Rb2TlF3 in C2/m | DFT-r2SCAN | hole mass 4° off the a-axis 2.8 m0 | mh* (∥ b) 3.2 m0 | effective mass of holes at 4° to the ab-plane normal 28 m0
AgAlSeS in I212121 | DFT-r2SCAN | centroid of the occupied S 3p PDOS (E_VBM = 0) -3.14 eV
HfMnPt2 in P4/mmm | DFT-r2SCAN | electron occupation of the 5d subshell per hafnium atom 3.0 | occupied Hf 5d band center relative to the Fermi level -3.76 eV | electron occupation of the 3d subshell per manganese atom 5.5 | occupied Mn 3d band center relative to the Fermi level -3.32 eV | electron occupation of the 5d subshell per platinum atom 9.0 | occupied Pt 5d band center relative to the Fermi level -4.14 eV
NiAu6Zn in P4/mmm | DFT-r2SCAN | Bader partial charge averaged over Ni sites 0.35 e | Bader partial charge averaged over Au sites -0.18 e | Bader partial charge averaged over Zn sites 0.72 e
Cs3ScPu2Te6 in C2/m | r²SCAN+rVV10 | splitting between the top valence band and the next same-spin band 0.15 eV
spinel HgCr2O4 | r²SCAN+U | saturation magnetisation μ_0M_s 0.85 T
inverse perovskite Ti3InC | DFT-r2SCAN | electron occupation of the 2p subshell per carbon atom 3.4 | occupied C 2p band center relative to the Fermi level -3.81 eV
YCuGa2 in Cmcm | DFT-r2SCAN | average atomic basin volume of yttrium from Bader analysis 16.2 Å^3 | average atomic basin volume of copper from Bader analysis 17.0 Å^3 | average atomic basin volume of gallium from Bader analysis 19.9 Å^3